{"compound": "Ba4F4ICl3", "space_group": "I4mm", "method": "r2SCAN+D4", "remark": "doubtful: it includes the strain energy of another functional's geometry", "formation energy [eV per atom]": -3.6}